According to AM05, N substituting for O (site 2 of 2) in SrTiO3 (P4/mmm) (under +1% of biaxial strain in the (001) plane, 8.33% N) has a net spin moment of the cell of 1 μB and a largest spin moment on one atom of 0.467 μB.
According to DFT-PBE, gallium incorporated on the beryllium sublattice in CsCl-type BeCo (1 in 16) (remark: doubtful) has a net spin moment of the cell of 5.196 μB.
At the AM05 level, a neutral indium-site vacancy in hexagonal ordered InGa₀.₅Al₀.₅O₃ (P-6m2) (30-atom cell) shows a net spin moment of the cell of 3 μB and a largest spin moment on one atom of 0.337 μB.
At the RPBE level, a neutral Cd vacancy in MgCdZnO3 (P3m1) (24-atom cell) shows a net spin moment of the cell of 2 μB and a largest spin moment on one atom of 0.246 μB.